DFT results

Ir at the Sn position (Ir_Sn) in rutile SnO₂ (1 in 8) was studied in HSE06 hybrid DFT, where its cell parameter a equals 4.719 angstrom, its lattice constant c equals 3.191 angstrom, its average distance from the dopant site to its 6 nearest neighbors equals 2.006 angstrom and its relative change in mean atomic volume equals -1.435 %.

Ir at the Pd position (Ir_Pd) in Pd2 Ti1 in No. 139 (1 in 18) was studied in r2SCAN meta-GGA, where its cell parameter a equals 3.231 angstrom, its lattice constant c equals 8.761 angstrom, its average distance from the dopant site to its 14 nearest neighbors equals 2.909 angstrom and its relative change in mean atomic volume equals 0.122 %.

Within r2SCAN meta-GGA, Ag4 In1 in No. 87 is found to have a cell parameter a of 6.593 angstrom, a lattice constant c of 4.179 angstrom, a theoretical density of 9.989 g/cm3, a mean distance to the closest neighbouring atom of 2.922 angstrom and a mean nearest-neighbour (NN) distance of indium for a coordination number of 12 of 2.955 angstrom.

Within r2SCAN meta-GGA, Al3 Li2 Ni1 Zr3 in No. 189 is found to have a cell parameter a of 6.563 angstrom, a lattice constant c of 4.082 angstrom, a theoretical density of 4.659 g/cm3, a mean distance to the closest neighbouring atom of 2.585 angstrom and a mean nearest-neighbour (NN) distance of lithium for a coordination number of 9 of 2.763 angstrom.

Co7Ge3 in C2/m was studied in DFT (PBEsol), where its cell parameter a equals 12.47 angstrom, its b-axis lattice constant equals 3.740 angstrom, its lattice constant c equals 4.912 angstrom, its theoretical density equals 9.505 g/cm3, its mean distance to the closest neighbouring atom equals 2.345 angstrom and its lattice parameter β (conventional cell) equals 106.0 °.

Within DFT (PBEsol), Ba2GaBi5 in I4mm is found to have a cell parameter a of 6.966 angstrom and a lattice constant c of 10.54 angstrom.

Hg2Zn5Se2Te5 in P1 was studied in r2SCAN meta-GGA, where its cell parameter a equals 4.314 angstrom, its b-axis lattice constant equals 7.491 angstrom and its lattice constant c equals 12.96 angstrom.

C at the N position (C_N) (site 1 of 2) in N6 Ru1 Ti3 Zr2 in No. 12 (16.7% C) was studied in r2SCAN meta-GGA, where its cell parameter a equals 5.345 angstrom, its b-axis lattice constant equals 9.324 angstrom, its lattice constant c equals 5.373 angstrom, its average distance from the dopant site to its 6 nearest neighbors equals 2.151 angstrom and its relative change in mean atomic volume equals 1.021 %.

Zr substituting for Hf in Hf2Ni3Cu4 in C2/m (1 in 8) was studied in r2SCAN meta-GGA, where its cell parameter a equals 4.740 angstrom, its b-axis lattice constant equals 8.171 angstrom, its lattice constant c equals 6.291 angstrom, its average distance from the dopant site to its 15 nearest neighbors equals 2.833 angstrom and its relative change in mean atomic volume equals 0.210 %.

Within r2SCAN meta-GGA, La2 Mg1 O4 in No. 64 is found to have a cell parameter a of 5.510 angstrom, a b-axis lattice constant of 12.47 angstrom and a lattice constant c of 5.600 angstrom.

Within r2SCAN meta-GGA, Mg2 Ni1 O4 in No. 74 is found to have a cell parameter a of 5.778 angstrom, a b-axis lattice constant of 5.802 angstrom and a lattice constant c of 8.371 angstrom.

Within r2SCAN meta-GGA, Sn1 Ti1 Zr1 in No. 157 is found to have a cell parameter a of 7.474 angstrom and a lattice constant c of 3.884 angstrom.

Ag substituting for Sn in CaSnO3 in R-3 (1 in 6) was studied in r2SCAN meta-GGA, where its cell parameter a equals 5.529 angstrom, its lattice constant c equals 15.33 angstrom, its average distance from the dopant site to its 6 nearest neighbors equals 2.124 angstrom and its relative change in mean atomic volume equals 0.042 %.

Within r2SCAN meta-GGA, Zn at the Cu position (Zn_Cu) in 2H-CuAlO₂ (1 in 8) is found to have a cell parameter a of 2.842 angstrom, a lattice constant c of 11.41 angstrom, an average distance from the dopant site to its 2 nearest neighbors of 1.971 angstrom and a relative change in mean atomic volume of 0.805 %.

Within r2SCAN meta-GGA, CuNiO2 in C2/m is found to have a cell parameter a of 5.046 angstrom, a b-axis lattice constant of 2.913 angstrom, a lattice constant c of 5.873 angstrom, a theoretical density of 6.194 g/cm3, a mean distance to the closest neighbouring atom of 1.849 angstrom and a mean nearest-neighbour (NN) distance of copper for a coordination number of 2 of 1.813 angstrom.

Within r2SCAN meta-GGA, Ta substituting for Hf in Hf3Ti3GeSi2 in P31m (1 in 9) is found to have a cell parameter a of 6.995 angstrom, a lattice constant c of 3.632 angstrom, an average distance from the dopant site to its 11 nearest neighbors of 2.918 angstrom and a relative change in mean atomic volume of -1.073 %.